Computed values

At the r2SCAN on HSE06 geometries level, Ni$_\text{Ti}$ in anatase (TiO$_{2}$) (charge +1, spin 1/2, about Cs symmetry, nucleus: Ti with 6 O at 1.81 to 2.17 Å, 2.17 Å from the atom with the most spin) (remark: hardly checked against measurements for such a metal; a lower, rearranged state exists; in a test radical the isotropic part was over 25% off the all-electron value) shows an isotropic part of the ⁴⁷Ti hyperfine tensor of 3.13 MHz and an A$_{dip}$(⁴⁷Ti) (A∥ = A$_{iso}$ + 2A_dip) of 0.12 MHz.
According to PBEsol on HSE06 geometries, Co$_\text{Ti}$ in tetragonal SrTiO$_{3}$ (charge -1, spin 2, about C1 symmetry, nucleus: Ti with 6 O at 1.87 to 2.04 Å, 3.88 Å from the atom with the most spin) (remark: hardly checked against measurements for such a metal; the ground state is unsure; some of the distortion may be the host's own) has an isotropic part of the ⁴⁷Ti hyperfine tensor of -1.79 MHz and an A$_{dip}$(⁴⁷Ti) (A∥ = A$_{iso}$ + 2A_dip) of -0.35 MHz.